Calculated properties

Formula	System	Method	Remark	Result
Ag at the Σ5 (001) twist grain boundary in fcc Ir	one solute atom per 0.74 nm²	RPBE	only its sign in r2SCAN was checked against measurements	solute-induced change in the work of separation per solute atom in the Rice-Wang model, solute staying where cleavage leaves it (negative = embrittling) -0.91 eV
bcc Mo Σ5 (210)[001] symmetrical tilt grain boundary with Be impurity	0.89 nm² per solute atom	RPBE	only its sign in r2SCAN was checked against measurements	Rice-Wang strengthening energy per solute atom (positive = strengthening, negative = embrittling), solute in its most stable site on either fracture surface 0.11 eV
bcc W Σ5 (310)[001] symmetrical tilt grain boundary with Ru impurity	0.79 nm² per solute atom	r2SCAN	only its sign was checked against measurements	solute-induced change in the work of separation per solute atom in the Rice-Wang model, solute staying where cleavage leaves it (negative = embrittling) -0.49 eV; change in ideal work of separation per area, solute remaining where cleavage leaves it -0.10 J/m^2
Σ5 (210)[001] symmetric tilt coincidence-site-lattice boundary in CsCl-type RuAl with Mn occupying the Al site	1.19 nm² per solute atom	RPBE	not checked against measurements	Rice-Wang strengthening energy per solute atom (positive = strengthening, negative = embrittling), solute in its most stable site on either fracture surface 0.11 eV
Ta at the Cu(111)/C-terminated 3C-SiC(1̄1̄1̄) coincidence interface	0.72 nm² of interface per solute atom, surface cell ratio 13:9, relative rotation 13.9°, residual SiC strain -1.4% / -1.4%	r2SCAN	this method missed its lab check; an idealized interface, with no sites tried inside the SiC	Rice-Wang change in work of separation per solute atom, solute on the Cu fracture surface (negative if embrittling) 1.38 eV; change in work of separation per unit area (solute on the Cu fracture surface) 0.31 J/m^2
Σ3 (112)[11̄0] symmetric tilt CSL boundary in CsCl-type RhAl with Al substituted by Sn	0.87 nm² per solute atom	RPBE	not checked against measurements	Rice-Wang strengthening energy per solute atom (positive = strengthening, negative = embrittling), solute in its most stable site on either fracture surface -1.39 eV
Al at the coincidence interface of Ru(0001) with Si-terminated 3C-SiC(111)	one solute atom per 0.76 nm², matched at 4:3 surface cells, rotated by 30°, SiC strained by 1.4% and 1.4%	PBEsol	the same calculation in r2SCAN missed its lab check; an idealized interface, with no sites tried inside the SiC; a lower, rearranged form on a fracture surface isn't counted; includes a transfer of charge that parted faces wouldn't have	free-surface minus interface segregation energy per solute atom (Rice-Wang, negative = embrittling), with the solute on the SiC fracture surface -0.40 eV
Sc at the coincidence interface of Mo(110) with N-terminated TiN(111)	one solute atom per 0.98 nm², matched at 14:13 surface cells, rotated by 0.8°, TiN strained by 0.2% and -2.7%	RPBE	the same calculation in r2SCAN missed its lab check; an idealized interface, with no sites tried inside the TiN; the fracture surfaces are metastable	free-surface minus interface segregation energy per solute atom (Rice-Wang, negative = embrittling), with the solute on the TiN fracture surface -2.73 eV